alpha-aluminium oxide in R$\bar{3}$c, rhombohedral, Si substituting for Al paired with Si substituting for Al, charge -1, spin 1/2, about C3 symmetry, nucleus: O with 4 Al at 1.87 to 1.98 Å, 2.69 Å from the atom with the most spin, mean of 3 alike by HSE06 (remark: this charge is never the stable one) → ¹⁷O principal hyperfine coupling constant (smallest in magnitude) -46.5 MHz, ¹⁷O HFC principal value A$_{ii}$ (second largest in magnitude) -46.7 MHz, largest-magnitude principal value of the ¹⁷O hyperfine tensor -69.6 MHz, core-polarization contribution to the ¹⁷O isotropic hyperfine coupling constant 5.22 MHz
monoclinic hafnium dioxide, Al substituting for Hf paired with the Cu interstitial, charge +3, spin 1/2, about C1 symmetry, nucleus: O with 3 Hf at 2.14 to 2.20 Å, with the most spin by HSE06 → ¹⁷O principal hyperfine coupling constant (smallest in magnitude) 66.6 MHz, ¹⁷O HFC principal value A$_{ii}$ (second largest in magnitude) 67.3 MHz, largest-magnitude principal value of the ¹⁷O hyperfine tensor -284 MHz, core-polarization contribution to the ¹⁷O isotropic hyperfine coupling constant 100 MHz